- hexagonal Re (rhenium) (#194), N–vacancy complex, nitrogen uptake from NH₃ with H₂ evolution, at a site bordered by 5 Re, counting the cost of creating the vacancy: PBEsol on rescaled r²SCAN geometries (remark: not checked against measurements) solution energy E_sol excluding zero-point energy 3.68 eV, dissolution energy with r2SCAN zero-point correction 3.28 eV
- amorphous indium-gallium oxide (1:1 In:Ga), O atom (neighbours Ga at 1.90 Å (which has 3 O), In at 2.10 Å (6 O), In at 2.17 Å (6 O); 2.13 Å from the defect) at an O vacancy (charge 0; the missing O was bonded to 1 In and 2 Ga; nearest metals Ga at 1.5 Å, Ga at 1.7 Å, In at 2.3 Å, In at 3.5 Å and In at 3.6 Å): r²SCAN with half a core hole (remark: such values missed their lab check; a learned potential made the glass) O K-edge NEXAFS onset shift referenced to the same atom without the defect -1.08 eV, change in oxygen K-edge X-ray absorption centroid energy from that of the same atom without the defect -0.42 eV
- h-BN (P63/mmc), B on N's site next to N on B's site, at the measured lattice, charge -1, spin 1/2, about C1 symmetry, nucleus: B with 3 N at 1.46 to 1.49 Å, 4.88 Å from the atom with the most spin: HSE06 (remark: this charge is never the stable one; in a test radical the isotropic part was over 25% off the all-electron value) A(¹¹B) principal value (smallest in magnitude) 0.78 MHz, middle ¹¹B hyperfine tensor eigenvalue (ordered by magnitude) 1.48 MHz, boron-11 HFC principal value (largest in magnitude) 7.53 MHz, core-polarization contribution to the ¹¹B isotropic hyperfine coupling constant -3.46 MHz
- amorphous indium-gallium oxide (1:5 In:Ga), O atom (bonded to 1 In and 2 Ga; 2.83 Å from the defect) at interstitial H (charge -1; as a hydroxyl; nearest metals Ga at 2.5 Å, Ga at 2.5 Å, Ga at 2.6 Å, Ga at 2.6 Å and Ga at 2.9 Å): LAK on r²SCAN geometries (remark: such values missed their lab check; a learned potential made the glass; metals trap two of the electrons, and in HSE06 such forms are almost never as stable as charge +1; includes a lasting rearrangement of the glass) nuclear quadrupole coupling constant C_Q of ¹⁷O 5.22 MHz
- silicon-I, In-Au pair (In_Si–Au_Si), charge -1, spin 1/2, about Cs symmetry, nucleus: In with 3 Si at 2.53 to 2.54 Å and 1 Au at 2.74 Å, part of the defect, 3.84 Å from the atom with the most spin: HSE06 (remark: the isotropic part lacks core polarization) ¹¹⁵In hyperfine A-tensor eigenvalue with the smallest absolute value -42.8 MHz, ¹¹⁵In A-tensor principal component (middle in magnitude) -54.0 MHz, principal ¹¹⁵In hyperfine coupling constant of largest magnitude -63.1 MHz
- gaseous W(OH), name: hydroxotungsten: binary-encounter-Bethe (BEB) theory on G0W0 levels//ωB97X-D3(BJ) (remark: not checked against measurements; a ground state's spin is unsure) total electron impact ionisation cross-section at 8 eV 0.321 Å², total electron impact ionisation cross-section at 10 eV 1.42 Å², total electron impact ionisation cross-section at 12 eV 2.52 Å², total electron impact ionisation cross-section at 15 eV 3.96 Å², total electron impact ionisation cross-section at 20 eV 5.84 Å², total electron impact ionisation cross-section at 30 eV 7.90 Å²
- Ca-substituted Pbca ZrO₂ (antipolar orthorhombic), Ca/(all cations) = 6.25%, compensating O vacancy site fraction = 3.12%, on a (111) polar-phase template at -2% epitaxial strain, in its own energetically favored orientation, one Zr₃₀Ca₂O₆₂ quasirandom configuration: r²SCAN+rVV10 average AIM (Bader) charge of Ca 1.59 e, average AIM (Bader) charge of Zr 2.68 e, average AIM (Bader) charge of O -1.35 e
- am-HfO₂ with a surface F concentration of 6.7 at./nm², intact adsorbed AsH3, θ = 0.84 nm⁻²: r²SCAN on r²SCAN+rVV10 geometries (remark: one small patch, and a learned potential made the glass; the surface is metastable, as it has a lower form; a bond of the surface opens) ΔVL on adsorption with respect to the adsorbate-free substrate -0.50 eV
- non-crystalline Al₂O₃ layer over a non-crystalline InGaZnO₄ underlayer, In atom (bonded to 4 O at 2.08 to 2.29 Å and 1 In at 3.00 Å; 2.0 Å from the defect's centre; 6.0 Å into the amorphous InGaZnO4 from the other interface) at an O vacancy (charge 0; 6.4 Å into the amorphous InGaZnO4 from the interface) in a stack: HSE06 (remark: one small model of the interface) IAO-derived net atomic charge q(In) in the ground state 0.74 e
- Ca+Ta co-substituted Hf₀.₅Zr₀.₅O₂ with the tetragonal P42/nmc structure (cation-site fractions: 6.25% Ca, 12.5% Ta), stress-free, Hf₁₃Zr₁₃Ta₄Ca₂O₆₄ SQS supercell, one configuration: HSE06 (remark: not checked against measurements; the tetragonal cell is distorted, and is tetragonal only on average) ⟨ε∞⟩ 4.48
- hydroxylated α-Al2O3(0001), with 15.3 bridging OH per nm², reaction (O)2AlMe* + H2O → (O)2Al(OH)* + CH4 (co-reactant's ligand exchange; following O-H* + AlMe3 → O-AlMe2* + CH4 and then O-H* + O-AlMe2* → (O)2AlMe* + CH4; the grafted Al is bonded to two O and one OH of the surface), 1.37 nm² cell: transition-state theory on rev-vdW-DF2//r²SCAN+rVV10 (remark: r2SCAN+rVV10 missed its lab check on barriers) log10 r (r in s⁻¹ per free site), from the gas phase at 1 Torr and 100 °C -4.8, log10 r (r in s⁻¹ per free site), from the gas phase at 1 Torr and 200 °C -3.4, log10 r (r in s⁻¹ per free site), from the gas phase at 1 Torr and 300 °C -2.5, log10 r (r in s⁻¹ per free site), from the gas phase at 1 Torr and 400 °C -1.9, log10 of the surface reaction rate constant in s⁻¹, starting from the adsorbed state, at 100 °C -2.1, log10 of the surface reaction rate constant in s⁻¹, starting from the adsorbed state, at 200 °C 0.9
- zinc-blende GaAs (F-43m), O on As's site next to Si on Ga's site, charge 0, Cs symmetry, atom: the defect's Si, with 1 O and 3 As as neighbours: r2SCAN largest eigenvalue of the on-site force-constant matrix (all other atoms held fixed) 33.0 eV/Å², intermediate principal value of the onsite force-constant tensor Φii (all other atoms clamped) 14.4 eV/Å², self-force constant along the softest principal axis with the rest of the lattice frozen 10.1 eV/Å²
- bare Cu(111), surface Cu atom (bonded to 9 Cu, and to Al of the adsorbate; level with the adsorbate-free surface's top heavy atom; Cu-Cu 2.48 to 2.53 Å, Cu-adsorbate Al 2.52 Å; one of 2 alike) beside the adsorbed product of the step AlMe3 → AlMe2* + Me*, coverage 1.14 per nm²: PBEsol ΔSCF on r²SCAN+rVV10 geometries (remark: its lab check passed, but had no case like this; the product may have lower forms) Cu 2p3/2 core-level binding energy relative to EF (calibrated against one experimental peak) 932.88 eV, Cu 2p3/2 chemical shift referenced to the substrate's own Cu 2p3/2 line 0.06 eV
- gallium on the arsenic site near the Al₂O₃/GaAs(001) interface (As-terminated GaAs), 9.4 Å into the GaAs from interface 2, the lower As-terminated (001) face of GaAs against Al2O3, at a site bonded to 4 Ga: TASK (remark: one site in one model; shallow levels aren't counted) thermodynamically stable charge state for EF at the GaAs valence band maximum 0.00 e, favored charge state under n-type-limit conditions, EF = EC of GaAs -2 e
- La_Ru in a Ru(0001)/amorphous Al₂O₃/Ru(0001) structure, at interface 1, in the electrode monolayer next to the oxide, with 1 O–defect and 9 Ru–defect bonds, 10.5×10¹³ cm⁻²: PBEsol (remark: one site in one model) charge state of the La atom by Bader charge partitioning 1.35 e
- Ga₂O₃ with an amorphous structure, Ga atom (bonded to 5 O; 3.89 Å from the defect) at an O vacancy (charge 0; the missing O was bonded to 3 Ga; nearest metals Ga at 1.4 Å, Ga at 1.5 Å, Ga at 2.8 Å, Ga at 3.2 Å and Ga at 3.3 Å): LAK on r²SCAN geometries (remark: such values missed their lab check; a learned potential made the glass) C_Q (e²qQ/h) of ⁷¹Ga -7.0 MHz